First-principles data

Compound, Case, Theory, Result
anatase (TiO₂), Sr dopant on a Ti site, r2SCAN meta-GGA, Bader charge on Sr for defect charge state q = 0 1.61 e; Bader charge on Sr for defect charge state q = -2 1.57 e
SrF2(111), "top Sr atom (originally bonded to 7 F) carrying 1 C2H5 (the surface has 1 F fewer), 1.29 nm² cell", r2SCAN+rVV10, QTAIM charge of the Sr atom 1.70 e; total net charge on the ligands (Bader) -0.79 e; Sr atom outward displacement 0.00 Å; d_min(Sr–surface) 2.48 Å; residual coordination number of the Sr atom to the surface 6